1. Au2Cu3NiGa2 (Amm2), on the lattice of Au2Cu3NiSn2: MACE-MPA-0 (machine-learned potential) G_VRH 11.31 GPa, Hill-averaged Young's modulus 31.49 GPa, VRH Poisson's ratio 0.392, polycrystalline longitudinal sound velocity 2.516 km/s, transverse acoustic velocity v_T in polycrystalline form 1.059 km/s, θ_D^el 141.2 K
2. Ti7 W5 (Cmmm, #65): EAM (force field) G_VRH 80.40 GPa, Hill-averaged Young's modulus 209.7 GPa, VRH Poisson's ratio 0.304, polycrystalline longitudinal sound velocity 5.259 km/s, transverse acoustic velocity v_T in polycrystalline form 2.789 km/s, θ_D^el 362.4 K